Task: estimate the DD-r2SCANH with spin-orbit coupling result for AgCu2TaSe4 in P-42m.
Answer: theoretical band gap 2.39 eV

Task: estimate the HSE06 result for Y3W2SbO12 in Pc.
Answer: theoretical band gap 2.89 eV

Task: estimate the HSE06 result for CsNdTe2 (cesium neodymium telluride) in R-3m (remark: 4f levels left out).
Answer: theoretical band gap 1.81 eV

Task: estimate the HSE06 result for MnGaO3 (manganese gallium oxide) in C2/m.
Answer: theoretical band gap 2.70 eV

Q: What does HSE06 give for NaGdIn11Al3F24 in Cmmm?
A: The theoretical band gap is 3.03 eV.

Task: estimate the HSE06 result for Ga2Ir3Se4 in P21/c.
Answer: theoretical band gap 0.50 eV

Task: estimate the HSE06 result for LiCuAl2Se4 (lithium copper aluminum selenide) in I-4.
Answer: theoretical band gap 3.05 eV

Q: What does HSE06 give for CaZn(SO4)2 in P-4n2?
A: The theoretical band gap is 6.47 eV.

Q: What does HSE06 give for Bi2SF4 in C2/m?
A: The theoretical band gap is 2.93 eV.

Task: estimate the HSE06 result for HgGaO2 (mercury gallium oxide) in C2/m.
Answer: theoretical band gap 0.82 eV

Task: estimate the r2SCAN+rVV10 result for LiZn8InSe7S3 in P2/m.
Answer: theoretical band gap 1.84 eV

Q: What does G0W0 with spin-orbit coupling give for pyrite-type MgSe2 in Pa-3?
A: The theoretical band gap is 3.23 eV.

Q: What does HSE06 give for Sn4TeSe7 in R3m?
A: The theoretical band gap is 0.56 eV.

Q: What does r2SCAN+rVV10 give for SF6 in P-3m1?
A: The theoretical band gap is 7.40 eV.

Task: estimate the DD-r2SCANH with spin-orbit coupling result for Mg15ZnS16 (magnesium zinc sulfide) in Im-3m.
Answer: theoretical band gap 3.84 eV

Task: estimate the HSE06 result for Sc4InSe6 (scandium indium selenide) in Cmcm.
Answer: theoretical band gap 0.00 eV

Q: What does LDA give for LaNiSi2 (lanthanum nickel silicide) in Cmcm?
A: The theoretical band gap is 0.00 eV.

Task: estimate the HSE06 result for La2Pd3O9 (lanthanum palladium oxide) in I23.
Answer: theoretical band gap 2.90 eV

Task: estimate the HSE06 result for Ag2Au3Sc5O10 (silver gold scandium oxide) in C2/m.
Answer: theoretical band gap 3.08 eV

Task: estimate the r²SCAN result for Lu3Y2Ge3 in P63/mcm.
Answer: theoretical band gap 0.00 eV

Task: estimate the r²SCAN result for intermetallic Mn4Al5Pb in P4/nmm.
Answer: theoretical band gap 0.00 eV

Task: estimate the r²SCAN result for SrLa2W2ReN9 in P-1.
Answer: theoretical band gap 1.71 eV

Q: What does r²SCAN give for MnRuIrSi (manganese ruthenium iridium silicide) in F-43m?
A: The theoretical band gap is 0.00 eV.

Q: What does HSE06 give for TaSb3O8 in Pc?
A: The theoretical band gap is 3.50 eV.